DFT results

formula & space group & functional & result \\
\hline
Bi$_{2}$SnTeO$_{8}$ & No. 2 & the study of doping limits (r²SCAN, against HSE06's band edges) & p-type pinning level E$_{pin}$ − E$_{VBM}$ 2.02 eV; n-type doping limit below the conduction band minimum 0.99 eV \\
NiCu$_{6}$Al$_{8}$ & No. 221 & DFT-r2SCAN & incompressibility 133 GPa \\
Ba$_{3}$PtZrSe$_{3}$S$_{3}$ & No. 9 & DFT-HSE06 & computed bandgap 2.38 eV \\
Cs$_{2}$HfTa$_{3}$O$_{9}$F$_{3}$ & No. 198 & DFT-HSE06 & computed bandgap 5.96 eV \\